crystal, symmetry, case, functional, remark, result
titanium disilicide, Fddd, "C54 phase, b < a < c, (001)[100] shear, all other stress components relaxed", r²SCAN, -, "d(Si–Si) (most elongated Si–Si bond, shear strain γ = 0%) 2.519 Å; d(Si–Si) (most elongated Si–Si bond, shear strain γ = 1.4%) 2.525 Å; d(Si–Si) (most elongated Si–Si bond, shear strain γ = 3.5%) 2.534 Å; d(Si–Si) (most elongated Si–Si bond, shear strain γ = 7%) 2.552 Å; d(Si–Si) (most elongated Si–Si bond, shear strain γ = 10.5%) 2.573 Å; d(Si–Si) (most elongated Si–Si bond, shear strain γ = 14%) 2.606 Å"
WSi2, I4/mmm, "C11b structure, in compression along [100], other stresses relaxed", r²SCAN, -, Si–Si distance for the most elongated neighbor pair under 10% compressive strain 2.638 Å
elemental silicon, Fd3̄m, "ordered substitutional alloy with Ge occupying 1/32 of the Si sites, neutral Si₃₁Ge supercell, space group I4̄3m, uniaxial tension along [111], all other stress components relaxed", r²SCAN, -, "d(Si–Si) (most elongated Si–Si bond, tensile strain ε = 12.5%) 2.610 Å; d(Si–Si) (most elongated Si–Si bond, tensile strain ε = 15%) 2.680 Å; d(Si–Si) (most elongated Si–Si bond, tensile strain ε = 17.5%) 2.757 Å; d(Si–Si) (most elongated Si–Si bond, tensile strain ε = 20%) 2.841 Å; d(Si–Si) (most elongated Si–Si bond, tensile strain ε = 22.5%) 2.943 Å"
CoSi2, Fm-3m, "fluorite-type structure, under a constant hydrostatic pressure of 8 GPa, in tension along [100], other stresses relaxed, stress and strain counted from the hydrostatic state", r²SCAN, "run without spin, though a magnetic state lies lower at the highest stress; past the first instability in r2SCAN", "d(Si–Si) (most elongated Si–Si bond, tensile strain ε = 15%) 3.017 Å; d(Si–Si) (most elongated Si–Si bond, tensile strain ε = 17.5%) 3.083 Å; d(Si–Si) (most elongated Si–Si bond, tensile strain ε = 20%) 3.148 Å; d(Si–Si) (most elongated Si–Si bond, tensile strain ε = 22.5%) 3.214 Å; d(Si–Si) (most elongated Si–Si bond, tensile strain ε = 25%) 3.280 Å; d(Si–Si) (most elongated Si–Si bond, tensile strain ε = 27.5%) 3.345 Å"